1. As3 Ga2 In1 in Pm, 44% unlike-species pairs, Pm ordering: r2SCAN total energy minus that of the Pm configuration in which 50% of pairs are unlike -2.048 meV/atom